| crystal | symmetry | functional | result |
|---|---|---|---|
| Sm₂Ni₂Si₂I | P4̄m2 | DFT (r2SCAN) | mass density 6.37 g/cm3; DOS at EF 0.322 per eV per atom |
| KBa₃₁Ti₇PN₃₂ | P1 | r2SCANh | mass density 5.62 g/cm3; signed distance to the hull of all other phases (positive above) 55 meV per atom |